Simulation summary

compound, symmetry, method, result
YVFe11, Imm2, DFT-r2SCAN, "plasma frequency 3.23 eV; vF,rms 3.56 ×10⁵ m/s; ρ0 × λ 19.9 ×10⁻¹⁶ Ω m²; minimum unscreened plasma frequency 2.89 eV; plasma frequency along the direction where it is highest 3.53 eV; ρ0λ along the best axis 17.3 ×10⁻¹⁶ Ω m²"
Cr2LaSi2C, P4/mmm, DFT-r2SCAN, "plasma frequency 2.13 eV; vF,rms 2.42 ×10⁵ m/s; ρ0 × λ 29.0 ×10⁻¹⁶ Ω m²; minimum unscreened plasma frequency 2.06 eV; plasma frequency along the direction where it is highest 2.17 eV; ρ0λ along the best axis 26.3 ×10⁻¹⁶ Ω m²"
Nb6SbTe, Pm-3, DFT-r2SCAN, "plasma frequency 3.48 eV; vF,rms 4.52 ×10⁵ m/s; ρ0 × λ 18.9 ×10⁻¹⁶ Ω m²"
Pd2UGe2, I4/mmm, DFT-r2SCAN, "plasma frequency 3.25 eV; vF,rms 3.41 ×10⁵ m/s; ρ0 × λ 16.8 ×10⁻¹⁶ Ω m²; minimum unscreened plasma frequency 3.00 eV; plasma frequency along the direction where it is highest 3.70 eV; ρ0λ along the best axis 13.8 ×10⁻¹⁶ Ω m²"
Zr3TiN, C2/m, DFT-r2SCAN, "plasma frequency 2.25 eV; vF,rms 2.25 ×10⁵ m/s; ρ0 × λ 25.1 ×10⁻¹⁶ Ω m²; minimum unscreened plasma frequency 1.51 eV; plasma frequency along the direction where it is highest 2.81 eV; ρ0λ along the best axis 17.2 ×10⁻¹⁶ Ω m²"
Pt2NiMo, Pmmn, DFT-r2SCAN, "plasma frequency 3.68 eV; vF,rms 2.71 ×10⁵ m/s; ρ0 × λ 11.6 ×10⁻¹⁶ Ω m²; minimum unscreened plasma frequency 2.35 eV; plasma frequency along the direction where it is highest 5.07 eV; ρ0λ along the best axis 6.26 ×10⁻¹⁶ Ω m²"
Al2Ru3B2, Cmmm, DFT-r2SCAN, "plasma frequency 3.99 eV; vF,rms 4.37 ×10⁵ m/s; ρ0 × λ 14.7 ×10⁻¹⁶ Ω m²; minimum unscreened plasma frequency 3.12 eV; plasma frequency along the direction where it is highest 4.50 eV; ρ0λ along the best axis 11.8 ×10⁻¹⁶ Ω m²"
Pt6Pd5Co, Immm, DFT-r2SCAN, "plasma frequency 5.25 eV; vF,rms 3.61 ×10⁵ m/s; ρ0 × λ 7.94 ×10⁻¹⁶ Ω m²; minimum unscreened plasma frequency 4.98 eV; plasma frequency along the direction where it is highest 5.56 eV; ρ0λ along the best axis 7.14 ×10⁻¹⁶ Ω m²"